r2SCAN+rVV10 run on Fm-3m Ag(110) on Pnma Sr3SiO(100) (remark: this method failed a lab check: work of separation) finished: work of separation = 1.49 J/m²
r2SCAN+rVV10 run on P4/mcc NbTe4(100) grown on Immm V3B4(001) finished: work of separation = 2.18 J/m², shortest distance across = 2.57 Å, contact potential = 0.788 eV